First-principles data

Q: What does HSE06 with spin-orbit coupling give for ordered Sn0.5Ge0.5Te (R3m, No. 160)?
A: The ΔE_g (smallest vertical gap minus band gap, HSE06 with SOC) is 0.24 eV and the decrease in the HSE06 bandgap on including SOC is 0.17 eV.

Q: What does HSE06 with spin-orbit coupling give for orthorhombic lead fluoride?
A: The ΔE_g (smallest vertical gap minus band gap, HSE06 with SOC) is 0.29 eV and the decrease in the HSE06 bandgap on including SOC is 0.37 eV.

Q: What does HSE06 with spin-orbit coupling give for La2Be3B6O15 (Cc)?
A: The ΔE_g (smallest vertical gap minus band gap, HSE06 with SOC) is 0.08 eV and the decrease in the HSE06 bandgap on including SOC is -0.01 eV.

Task: estimate the HSE06 with spin-orbit coupling result for Cu2MgTe2 (P-3m1).
Answer: ΔE_g (smallest vertical gap minus band gap, HSE06 with SOC) 0.96 eV and decrease in the HSE06 bandgap on including SOC 0.27 eV